Calculated properties

According to r2SCAN, Cd2SiGeO6 in R-3, no. 148 (R-3 ordering, 100% unlike pairs) has an E_form of -1.9 eV atom⁻¹.
According to PET-MAD-S 1.6 (machine-learned potential), AgLi2AsTe4 in I-42m, no. 121 has an E_form of -0.4 eV atom⁻¹.
At the MACE-MPA-0 (machine-learned potential) level, Pb2ZrHfO6 in P4mm, no. 99 shows an E_form of -2.7 eV atom⁻¹.
At the PET-OMat-S (machine-learned potential) level, In2Al5As4Sb3 in R3m, no. 160 shows an E_form of -0.2 eV atom⁻¹.
At the vdW-DF3-opt2 level, MgCd2HgS4 in I-42m shows an E_form of -0.8 eV atom⁻¹.
At the MACE-MPA-0 (machine-learned potential) level, InRuNi2C in P4/mmm, no. 123 shows an E_form of 0.0 eV atom⁻¹.
At the HSE06 level, Lu2AsSb in R-3m, no. 166 (remark: doubtful: it includes the strain energy of another functional's geometry) shows an E_form of -1.4 eV atom⁻¹.
At the HSE06 level, MgSn2I6 in C2/m, no. 12 (remark: doubtful: it includes the strain energy of another functional's geometry) shows an E_form of -0.8 eV atom⁻¹.
At the PBEsol level, CrRuFe2 in P4/mmm (remark: doubtful) shows an E_form of 0.1 eV atom⁻¹.
According to SevenNet-l3i5 (machine-learned potential), Sc3RhIr2Ge3 in Amm2 has an E_form of -1.0 eV atom⁻¹.
According to PBEsol, Li3MoO3Br3 in R3, no. 146 has an E_form of -1.7 eV atom⁻¹.
At the PET-MAD-S 1.6 (machine-learned potential) level, Mg3Au4Al in I4/mmm, no. 139 shows an E_form of -0.5 eV atom⁻¹.
According to SevenNet-0 (machine-learned potential), ilmenite CdSnO3 in R-3, no. 148 has an E_form of -1.5 eV atom⁻¹.
At the r2SCAN level, Y2Pt4PbGa in P-31m, no. 162 shows an E_form of -1.0 eV atom⁻¹.
At the vdW-DF2 level, C10H6Cl2AgI4N2 in P-1, no. 2 (remark: doubtful: it includes the strain energy of another functional's geometry) shows an E_form of -0.1 eV atom⁻¹.
According to SevenNet-0 (machine-learned potential), Zr6AuBi2 in P-62m, no. 189 has an E_form of -0.4 eV atom⁻¹.
According to r2SCAN, Zn4TaNbO9 in P3c1 has an E_form of -2.3 eV atom⁻¹.
At the WC level, LiZnAs in P63mc, no. 186 shows an E_form of -0.5 eV atom⁻¹.
According to BLYP, Sr2CdZnO2S2 in P3m1, no. 156 has an E_form of -2.1 eV atom⁻¹.
According to r²SCAN+D3(BJ), MgNSe3 in R-3, no. 148 has an E_form of -0.1 eV atom⁻¹.
According to PBEsol, Ag3NbSeTe3 in Ima2, no. 46 (Cm ordering, 42% unlike pairs) has an E_form of -0.2 eV atom⁻¹.
According to LDA, In8N3As4Sb in P3m1 (remark: doubtful: it includes the strain energy of another functional's geometry) has an E_form of 0.0 eV atom⁻¹.
According to LDA, KHgBr3 in Pm-3m, no. 221 has an E_form of -1.2 eV atom⁻¹. In experiments on KHgBr3 (phase not stated), the formation enthalpy is -550.2 kJ/mol, or -1.1405 eV/atom.
According to MACE-MPA-0 (machine-learned potential), WMo2Ni in P4/mmm, no. 123 has an E_form of 0.1 eV atom⁻¹.